{"formula": "Ni6In5Sn", "sg": "R32", "xc": "SevenNet-l3i5 (machine-learned potential)", "formation energy [eV/atom]": -0.07}
{"formula": "ZnGa2Se2", "sg": "R-3m", "xc": "r2SCAN meta-GGA", "formation energy [eV/atom]": -0.31}
{"formula": "NiAuBi₂", "sg": "P3̄m1, trigonal", "xc": "PET-OMat-S (machine-learned potential)", "formation energy [eV/atom]": -0.06}
{"formula": "Mn₂CoGa", "sg": "P4mm, tetragonal", "xc": "MACE-MPA-0 (machine-learned potential)", "formation energy [eV/atom]": -0.15}
{"formula": "Zr₂Cu₂GeSiAs₂", "sg": "P4̄m2, tetragonal", "xc": "PET-MAD-S 1.6 (machine-learned potential)", "formation energy [eV/atom]": -0.67}
{"formula": "Sb₄BNAs₄", "sg": "I4̄, tetragonal", "xc": "AM05", "formation energy [eV/atom]": 0.26}
{"formula": "K2NiF4-type rubidium tetrafluorozincate", "xc": "DFT (PBEsol)", "formation energy [eV/atom]": -2.61}
{"formula": "AgCuZnSiSe4", "sg": "I-4", "xc": "r2SCAN meta-GGA", "formation energy [eV/atom]": -0.46}
{"formula": "Au₂AgGa", "sg": "I4/mmm, tetragonal", "xc": "r2SCAN-L", "formation energy [eV/atom]": -0.04}
{"formula": "TaAu", "sg": "P4/nmm, tetragonal", "xc": "PET-OMAD-S (machine-learned potential)", "formation energy [eV/atom]": -0.12}
{"formula": "Ti3Co2Cu", "sg": "P4/mmm", "xc": "PET-OMat-S (machine-learned potential)", "formation energy [eV/atom]": -0.28}
{"formula": "Sr₂RhGaN", "sg": "P4/mmm, tetragonal", "xc": "optPBE-vdW", "formation energy [eV/atom]": -0.56}
{"formula": "Zr₂VSi₂Ge", "sg": "Cmmm, orthorhombic", "xc": "HSE06 hybrid DFT", "formation energy [eV/atom]": -0.49}
{"formula": "SnGeO₄", "sg": "Cmmm, orthorhombic", "xc": "rSCAN", "formation energy [eV/atom]": -1.87}
{"formula": "SrCo2Pb2", "sg": "I4/mmm", "xc": "r2SCAN-L", "remark": "doubtful: it includes the strain energy of another functional's geometry", "formation energy [eV/atom]": 0.12}
{"formula": "Cs₂Pb₂STe₂", "sg": "C2/m, monoclinic", "xc": "MACE-MPA-0 (machine-learned potential)", "remark": "doubtful: it relaxed to a cell whose proportions differ from the given one's by over 8%", "formation energy [eV/atom]": -0.74}
{"formula": "AgCuCdGeSe₄", "sg": "I4̄, tetragonal", "xc": "vdW-DF3-opt1", "remark": "doubtful: it includes the strain energy of another functional's geometry", "formation energy [eV/atom]": -0.26}
{"formula": "Cd₅Sn₃Se₈", "sg": "R3̄m, rhombohedral", "xc": "DFT (PBEsol)", "formation energy [eV/atom]": -0.47}
{"formula": "ScRhAg₂", "sg": "I4/mmm, tetragonal", "xc": "DFT-LDA", "formation energy [eV/atom]": -0.45}
{"formula": "PbSnZn₂Te₄", "sg": "C2/m, monoclinic", "xc": "OFR2", "remark": "doubtful: it includes the strain energy of another functional's geometry", "formation energy [eV/atom]": -0.26}
{"formula": "GaAl₂PSb₂", "sg": "P3m1, trigonal", "xc": "DFT-LDA", "remark": "doubtful: it includes the strain energy of another functional's geometry", "formation energy [eV/atom]": -0.17}
{"formula": "Na3LiBr4", "sg": "Pm-3m", "xc": "DFT (PBEsol)", "formation energy [eV/atom]": -1.65}
{"formula": "Ba₂ZnIn₃", "sg": "Cm, monoclinic", "xc": "vdW-DF-C09", "remark": "doubtful: it includes the strain energy of another functional's geometry", "formation energy [eV/atom]": -0.50}
{"formula": "NaLi₃Se₂", "sg": "P4̄m2, tetragonal", "xc": "r2SCAN meta-GGA", "formation energy [eV/atom]": -1.37}